First-principles data

We ran r²SCAN-D4//ωB97X-D3(BJ) on the gas-phase dissociative electron attachment e⁻ + BMe(OH)2 → BMe(OH)⁻ + OH (remark: not checked against measurements) and found that its thermochemical threshold E_th(0 K) is 6.11 eV.
We ran PBE0-D3(BJ)//ωB97X-D3(BJ) on the gas-phase dissociative electron attachment e⁻ + ZnMe(NSi2H6) → Zn(NSi2H6)⁻ + CH3 (remark: not checked against measurements) and found that its thermochemical threshold E_th(0 K) is 1.11 eV.
We ran PBE0-D3(BJ)//ωB97X-D3(BJ) on the gas-phase ion-pair formation e⁻ + InMe(NH3) → In(NH3)⁺ + CH3⁻ + e⁻ (remark: not checked against measurements) and found that its thermochemical threshold E_th(0 K) is 7.21 eV.
When ion-pair production in the gas phase (e + TaH2F2 → TaHF2⁺ + H⁻ + e) is calculated with r²SCAN-D4//ωB97X-D3(BJ) (remark: not checked against measurements), the thermochemical threshold E_th(0 K) is 10.42 eV.
We ran PBE0-D3(BJ)//ωB97X-D3(BJ) on the gas-phase dissociative electron attachment e⁻ + TiCl3(OPh) → TiCl3⁻ + OPh (remark: not checked against measurements) and found that its thermochemical threshold E_th(0 K) is 1.13 eV.
When the gas-phase electron-impact dissociative ionization CH2FCl + e⁻ → H⁺ + CHFCl + 2e⁻ is calculated with r²SCAN-D4//ωB97X-D3(BJ), the thermochemical threshold E_th(0 K) is 17.55 eV.
We ran B2GP-PLYP-D3(BJ)//ωB97X-D3(BJ) on the gas-phase dissociative ionization e⁻ + iBu → Me2C=CH2 + H⁺ + 2 e⁻ (parent molecule: isobutyl radical) (remark: not checked against measurements) and found that its thermochemical threshold E_th(0 K) is 14.81 eV.
When the gas-phase dissociative ionization e⁻ + Ta(NtBu)(OH)2 → Ta(OH)2⁺ + NtBu + 2 e⁻ is calculated with PBE0-D3(BJ)//ωB97X-D3(BJ) (remark: not checked against measurements; a ground state's spin is unsure), the thermochemical threshold E_th(0 K) is 12.59 eV.
We ran B2GP-PLYP-D3(BJ)//ωB97X-D3(BJ) on the gas-phase dissociative ionization e⁻ + GaMe2(AsH3) → GaMe2 + AsH3⁺ + 2 e⁻ (remark: not checked against measurements) and found that its thermochemical threshold E_th(0 K) is 9.90 eV.
When the gas-phase dissociative ionization e⁻ + HfCp(NH2)3 → HfCp(NH2)2 + NH2⁺ + 2 e⁻ is calculated with B2GP-PLYP-D3(BJ)//ωB97X-D3(BJ) (remark: not checked against measurements), the thermochemical threshold E_th(0 K) is 15.47 eV.
We ran B2GP-PLYP-D3(BJ)//ωB97X-D3(BJ) on the gas-phase ion-pair formation e⁻ + PtMe3 → PtMe2⁺ + CH3⁻ + e⁻ (remark: not checked against measurements) and found that its thermochemical threshold E_th(0 K) is 9.67 eV.
We ran ωB97M-V//ωB97X-D3(BJ) on the gas-phase ion-pair formation e⁻ + Zr(SiMe3)Cl3 → ZrCl3⁻ + SiMe3⁺ + e⁻ (remark: not checked against measurements; a ground state's spin is unsure) and found that its thermochemical threshold E_th(0 K) is 7.06 eV.
We ran ωB97M-V//ωB97X-D3(BJ) on the gas-phase dissociative ionization e⁻ + Nb(NMe2)5 → Nb(NMe2)4 + NMe2⁺ + 2 e⁻ (remark: not checked against measurements; a ground state's spin is unsure; the ion is taken intact, though it has a lower isomer) and found that its thermochemical threshold E_th(0 K) is 10.89 eV.
We ran r²SCAN-D4//ωB97X-D3(BJ) on the gas-phase electron-impact dissociative ionization CCl3O + e⁻ → O⁺ + CCl3 + 2e⁻ (parent molecule: trichloromethoxy radical) (remark: not checked against measurements) and found that its thermochemical threshold E_th(0 K) is 17.46 eV.
When dissociative electron capture by gaseous PH2Br to give PH2⁻ and atomic bromine is calculated with B2GP-PLYP-D3(BJ)//ωB97X-D3(BJ) (remark: not checked against measurements), the thermochemical threshold E_th(0 K) is 1.54 eV.
We ran r²SCAN-D4//ωB97X-D3(BJ) on the gas-phase dissociative ionization e⁻ + ScH(vinyl)2 → ScH(vinyl)⁺ + C2H3 + 2 e⁻ (remark: not checked against measurements) and found that its thermochemical threshold E_th(0 K) is 9.41 eV.
We ran PBE0-D3(BJ)//ωB97X-D3(BJ) on gas-phase negative ion formation via e⁻ + AlHF2 → AlF2 + H⁻ (remark: not checked against measurements) and found that its thermochemical threshold E_th(0 K) is 2.85 eV.
When ion-pair production in the gas phase (e + MnI2 → MnI⁺ + I⁻ + e) is calculated with CCSD(T)//ωB97X-D3(BJ) (remark: not checked against measurements), the thermochemical threshold E_th(0 K) is 7.88 eV.
We ran PBE0-D3(BJ)//ωB97X-D3(BJ) on the gas-phase dissociative ionization e⁻ + C2HF3 → CF2⁺ + CHF + 2 e⁻ (parent molecule: trifluoroethylene) and found that its thermochemical threshold E_th(0 K) is 16.12 eV.
When the gas-phase dissociative electron attachment e⁻ + LaHEt2 → LaEt2 + H⁻ is calculated with PBE0-D3(BJ)//ωB97X-D3(BJ) (remark: not checked against measurements), the thermochemical threshold E_th(0 K) is 2.29 eV.
We ran PBE0-D3(BJ)//ωB97X-D3(BJ) on the gas-phase ion-pair formation e⁻ + HNEt2 → CH3CH2NHCH2⁺ + CH3⁻ + e⁻ (parent molecule: diethylamine) (remark: not checked against measurements) and found that its thermochemical threshold E_th(0 K) is 9.22 eV.
When the gas-phase dissociative ionization e⁻ + MoCpMe(CO)3 → MoCp(CO)3 + CH3⁺ + 2 e⁻ is calculated with r²SCAN-D4//ωB97X-D3(BJ) (remark: not checked against measurements), the thermochemical threshold E_th(0 K) is 11.88 eV.
When gas-phase negative ion formation via e⁻ + SiBrI3 → SiBrI2 + I⁻ is calculated with r²SCAN-D4//ωB97X-D3(BJ) (remark: not checked against measurements), the thermochemical threshold E_th(0 K) is -0.30 eV.
We ran ωB97M-V//ωB97X-D3(BJ) on dissociative electron attachment to gas-phase Ru(CO)2 producing Ru(CO)⁻ and CO (remark: not checked against measurements) and found that its thermochemical threshold E_th(0 K) is 0.61 eV.
When electron-impact ion-pair formation from gas-phase Mo(C6H6)(CO) producing Mo(CO)⁻ and C6H6⁺ is calculated with B2GP-PLYP-D3(BJ)//ωB97X-D3(BJ) (remark: not checked against measurements; the double hybrid and the other functionals disagree; a ground state's spin is unsure), the thermochemical threshold E_th(0 K) is 11.63 eV.
When the gas-phase dissociative ionization e⁻ + AlOF2 → AlOF⁺ + F + 2 e⁻ is calculated with B2GP-PLYP-D3(BJ)//ωB97X-D3(BJ) (remark: not checked against measurements), the thermochemical threshold E_th(0 K) is 15.21 eV.
When dissociative electron capture by gaseous ReO(NH2) to give Re(NH2)⁻ and atomic oxygen is calculated with ωB97M-V//ωB97X-D3(BJ) (remark: not checked against measurements; a structure keeps a stray imaginary mode), the thermochemical threshold E_th(0 K) is 5.94 eV.
We ran PBE0-D3(BJ)//ωB97X-D3(BJ) on the gas-phase dissociative ionization e⁻ + InMe(O2CH) → In(O2CH) + CH3⁺ + 2 e⁻ (remark: not checked against measurements) and found that its thermochemical threshold E_th(0 K) is 10.73 eV.
When the gas-phase dissociative electron attachment e⁻ + GeMeI → GeMe⁻ + I is calculated with PBE0-D3(BJ)//ωB97X-D3(BJ) (remark: not checked against measurements), the thermochemical threshold E_th(0 K) is 2.10 eV.
We ran PBE0-D3(BJ)//ωB97X-D3(BJ) on the gas-phase ion-pair formation e⁻ + Rh(acac)(C2H4) → Rh(C2H4)⁺ + acac⁻ + e⁻ (acac: acetylacetonato) (remark: not checked against measurements) and found that its thermochemical threshold E_th(0 K) is 7.78 eV.
When the gas-phase dissociative electron attachment e⁻ + AlBr3(NCMe) → AlBr2(NCMe) + Br⁻ (NCMe: acetonitrile) is calculated with CCSD(T)//ωB97X-D3(BJ) (remark: not checked against measurements), the thermochemical threshold E_th(0 K) is 1.28 eV.
We ran CCSD(T)//ωB97X-D3(BJ) on the gas-phase dissociative ionization e⁻ + AlH2(NH2) → AlH(NH2)⁺ + H + 2 e⁻ (remark: not checked against measurements) and found that its thermochemical threshold E_th(0 K) is 10.52 eV.